Simulation summary

HSE06 on r2SCAN geometries predicts that an O atom (bonded to 3 In and 1 Ga; 2.77 Å from the defect) at an O vacancy (charge 0; the missing O was bonded to 2 Ga and 3 Zn; nearest metals Zn at 1.7 Å, Ga at 1.7 Å, Ga at 2.3 Å, Zn at 2.4 Å and Zn at 2.5 Å) in low-density a-InGaZnO4 model with ρ = 5.53 g·cm⁻³ (remark: such values missed their lab check; a learned potential made the glass) has a ¹⁷O quadrupole coupling constant (C_Q) of -2.62 MHz.
HSE06-D3(BJ) predicts that the band of the symmetric Si-O stretch of OH bonded to Si (mixed with the Si-O stretch of OH bonded to Si; motion of the slab's own bonds; one mode per cell) on amorphous SiO2 with 4.1 OH/nm² (slab model with a cell area of 1.5 nm²) (remark: not checked against measurements; one small patch, and a learned potential made the glass) has an out-of-plane IR intensity per cell of 27 km/mol.
rev-vdW-DF2 with HSE06 band edges predicts that As at the Zr position in triclinic HfZrO4 [P-1] (chemically ordered alloy, elemental reservoirs (Δμi = 0 for all species)) (remark: not checked against measurements) has an energy of defect formation with the Fermi level at the gap centre of 7.56 eV and a favoured charge state with the Fermi energy at the middle of the band gap of -1 e.
r2SCAN on r2SCAN+rVV10 geometries predicts that a surface Ru atom (bonded to H and 9 Ru, and to B of the adsorbate; level with the adsorbate-free surface's top heavy atom; one of 3 alike) beside the adsorbed product of the step BH3 → BH2* + H* on adsorbate-free Ru(0001) (coverage = 0.99/nm2) (remark: the product may have lower forms) has a Ru Bader charge (ground state) of 0.00 e, a final-state Bader charge of Ru, including the core-hole charge of -0.30 e and a peak-to-peak variation of the initial-state ruthenium 3d5/2 shift among like atoms of 0.08 eV.
RPBE on rescaled rev-vdW-DF2 geometries gives inward B diffusion at Cu(111) (2.0 B atoms/nm², from the lowest-energy site within 2.15 Å below the surface to the lowest-energy site at a depth of 2.15–4.3 Å) (remark: not checked against measurements) an energy barrier for the entire pathway, neglecting zero-point vibrational energy of 1.17 eV.
r2SCAN-D4//ωB97X-D3(BJ) predicts that dissociative electron attachment to gas-phase TiCl2Br2 yielding Br⁻ and TiCl2Br (remark: not checked against measurements) has a 0 K thermochemical threshold energy of 0.19 eV.
B2GP-PLYP-D3(BJ)//ωB97X-D3(BJ) predicts that the reaction ReCl2(g) + e⁻ → ReCl⁺(g) + Cl(g) + 2e⁻ (remark: not checked against measurements) has a 0 K thermochemical threshold energy of 12.35 eV.
r2SCAN predicts that an O vacancy neighboring a Sn vacancy in α-SnO [P4/nmm] (defect charge of 0) has an average partial charge from Bader analysis of 2 tin atoms 3.9 Å away from the defect center of 1.31 e, an average partial charge from Bader analysis of 3 tin atoms 4.7 Å away from the defect center of 1.32 e, a q_Bader(O) for one atom 4.8 Å from the defect center of -1.32 e, a q_Bader(O) for one atom 5.1 Å from the defect center of -1.31 e and a q_Bader(Sn) for one atom 5.3 Å from the defect center of 1.30 e.
a collision-limit estimate on r2SCAN-D4//PBE0-D3(BJ) gives the gas-phase reaction In(SiH3)Cl2 → InCl2 + SiH3 (remark: not checked against measurements) an upper bound on log10(k∞/s⁻¹) at 200 °C of -7.8, an upper bound on log10(k∞/s⁻¹) at 300 °C of -3.2 and an upper bound on log10(k∞/s⁻¹) at 400 °C of 0.0.
r2SCAN gives the 30-degree Shockley partial in cubic InP [F-43m] (Burgers vector 1/6⟨112⟩, line along ⟨110⟩, glide plane (111), core structure: glide set, unreconstructed, dipole array with cores 20 Å apart) (remark: not checked against measurements; the cell has little or no gap, so it may not be converged) a smallest bond angle in the phosphorus-core dislocation structure of 75 ° and a largest bond angle in the P core of 145 °.
r2SCAN+rVV10 gives the reaction Mg(C5H5)2(g) + NH2* → NH(MgC5H5)* + C5H6(g) (exchange with a surface group; the two bonds swap partners) at a surface Ga atom on otherwise H-covered GaN(0001) (H on three top atoms in four, a neighbouring Ga bears H, 1.05 nm² cell) (remark: not checked against measurements; the surface rearranged as it relaxed) an activation energy from an intermediate of 1.99 eV, a transition-state energy relative to the separated reactants of 0.42 eV and a reverse barrier from an intermediate of 1.19 eV.
r2SCAN+rVV10 predicts that zb-ZnO:Sr with Sr on 4.17% of cation sites (fully relaxed, single Zn46Sr2O48 SQS) has a mean Bader charge on Zn atoms of 1.28 e, a mean Bader charge on Sr atoms of 1.54 e and a mean Bader charge on O atoms of -1.29 e.
r2SCAN+rVV10 gives the band of the bend of OH bonded to two Hf (mixed with the rock of CH3 bonded to Si; the lower in wavenumber of 2 such; one mode per cell) at the reacting site after the step O-H* + SiMe3Cl → O-SiMe3* + HCl on OH-covered monoclinic HfO2(-111) (2.3 terminal OH nm⁻², 2.3 bridging OH nm⁻²) (slab model with a cell area of 1.3 nm²) (remark: not checked against measurements; the product may have lower forms) an out-of-plane IR intensity per cell of 0.1 km/mol.
transition-state theory on optB88-vdW//r2SCAN+rVV10 (no better than guessing on published processes) gives the initial uptake of bis(ethylcyclopentadienyl)ruthenium after the inhibitor acetylacetone (enol) (100 Pa; a layer with a one-molecule gap in each cell wherever it stays) on bare Cu(111) versus methylated amorphous SiO2 (a model of SiOCH), with 2.8 Si-CH3 and 1.4 OH per nm² (precursor at 10 Pa) (remark: r2SCAN+rVV10 missed its lab check on sticking probabilities; first steps on ideal surfaces, not a film's selectivity; one patch of a glass that a learned potential made; the limits are for a further step that takes 1 s or no time; the slab may have a lower form; this approach missed its lab check on selectivity; uptake on Cu(111) may be too high; uptake on SiOCH may be too high) a log10 uptake-rate ratio, Cu(111) over SiOCH, at 150 °C (lower bound) of 9.4, a log10 uptake-rate ratio, Cu(111) over SiOCH, at 250 °C (lower bound) of 9.8, a log10 uptake-rate ratio, Cu(111) over SiOCH, at 350 °C (lower bound) of 7.6, an upper bound of log_10(r_Cu(111)/r_SiOCH), r = uptake rate, at 150 °C of 18.1, an upper bound of log_10(r_Cu(111)/r_SiOCH), r = uptake rate, at 250 °C of 13.2 and an upper bound of log_10(r_Cu(111)/r_SiOCH), r = uptake rate, at 350 °C of 10.4.
binary-encounter-Bethe (BEB) theory on Hartree-Fock orbitals with an ωB97M-V threshold predicts that gaseous SiH2(nBu) (name: butyldihydridosilicon) (remark: not checked against measurements) has a total electron impact ionisation cross-section at 8 eV of 0.0480 Å², a total electron impact ionisation cross-section at 10 eV of 0.426 Å², a total electron impact ionisation cross-section at 12 eV of 0.787 Å², a total electron impact ionisation cross-section at 15 eV of 2.20 Å², a total electron impact ionisation cross-section at 20 eV of 5.54 Å² and a total electron impact ionisation cross-section at 30 eV of 10.4 Å².
r2SCAN gives the asymmetric 22.6° grain boundary (13 -11 3)/(7 13 -9) (Σ13) in bcc Mo (remark: not checked against measurements) a grain boundary energy (γgb) of 2.13 J m⁻².
scalar-relativistic ωB97M-V predicts that an isolated pair of neutral As and I atoms (lowest electronic state found, relative to the separate atoms) (remark: not checked against measurements) has an E_int at R = 0.3 Å of 10341.6 eV, an E_int at R = 0.35 Å of 7018.0 eV, an E_int at R = 0.4 Å of 4928.7 eV, an E_int at R = 0.45 Å of 3468.7 eV, an E_int at R = 0.5 Å of 2512.2 eV and an E_int at R = 0.6 Å of 1424.5 eV.
PBEsol gives a pseudomorphic Mo overlayer on clean TaC(100) (remark: the same calculation in r2SCAN+rVV10 missed its lab check on wetting) a film growth energy per atom for ML 1 with unstrained bulk metal as the reference (negative sign = wetting) of 1.36 eV, a layer-resolved formation energy per atom, ML 2, relative to unstrained bulk metal of -0.44 eV, a layer-resolved formation energy per atom, ML 3, relative to unstrained bulk metal of 0.24 eV, a surface energy change Δγ at 1 ML, with the film metal referenced to its bulk of 2.19 J m⁻² and an average energy per atom to desorb the whole first monolayer as free atoms of 5.76 eV.
r2SCAN+rVV10//rev-vdW-DF2 predicts that the elementary step SiClCH3* + * → CH3* + SiCl* on Si-terminated CoSi2(111) (remark: not checked against measurements) has a ΔE_rxn (species adsorbed separately) of -0.07 eV.
HSE06 (relaxed in HSE06) gives interstitial O2 in an amorphous In–Ga–Zn oxide with atomic ratio In:Ga:Zn = 4:2:3 (EF = EC, O2 gas reference) (remark: a learned potential made the glass; not checked against measurements, and a related check on crystals missed; without dispersion) a SD of E_f over sites next to voids (q = -1) of 0.49 eV, a SD of E_f over sites next to voids (q = -2) of 0.73 eV and a SD of E_f over sites next to voids (q = 0) of 0.38 eV.
PBEsol gives interfacial Ru in the Ir(111)/Ti-TiN(111) coincidence interface (Ti-terminated TiN) (one solute atom per 1.02 nm², with TiN strained 0.8% and 0.8% to fit a 16:13 surface-cell match at 13.9° rotation) (remark: the same calculation in r2SCAN missed its lab check; an idealized interface, with no sites tried inside the TiN; the conductor would break within itself first) a free-surface minus interface segregation energy per solute atom (Rice-Wang, negative = embrittling), with the solute on the Ir fracture surface of -0.11 eV.
HSE06 gives N_O in amorphous In-Ga-Zn-O (In:Ga:Zn = 2:3:1) (in place of an O atom that had two Ga neighbors at 1.81 and 1.87 Å and one In neighbor at 2.25 Å) (remark: a learned potential made the glass; not checked against measurements, and a related check on crystals missed; the RPA puts such levels lower in energy; one site in one model) a (+1/−1) defect level below the bottom of the conduction band of 1.17 eV.
r2SCAN+rVV10//rev-vdW-DF2 predicts that splitting of molecularly adsorbed Si2 into 2 Si adatoms on Al/Ir-terminated IrAl(110) (remark: not checked against measurements) has a ΔE_rxn (species adsorbed separately) of -0.82 eV.
transition-state theory on rev-vdW-DF2//r2SCAN+rVV10 gives the reaction Ru(PhEt)(Et-chd) → Ru(PhEt)* + Et-chd* (Ru(PhEt)(Et-chd) = (1-ethyl-1,4-cyclohexadiene)(ethylbenzene)ruthenium) at a full inhibitor layer of butanethiol (bound by BuSH → C4H9S* + ½ H2; 5.6 per nm²), less one molecule per cell, on bare (100) face of TiN (in-plane cell area 1.78 nm², pressure of the gas 10 Pa) (remark: not checked against measurements; a structure isn't fully relaxed; from a constrained structure, not a true saddle; the final products' energy is unknown; the reference layer relaxed to a lower form; with estimated vibrations) a log10(r_net / s⁻¹) per site at 150 °C, competing reactions neglected of -54.2, a log10(r_net / s⁻¹) per site at 250 °C, competing reactions neglected of -44.1 and a log10(r_net / s⁻¹) per site at 350 °C, competing reactions neglected of -37.2.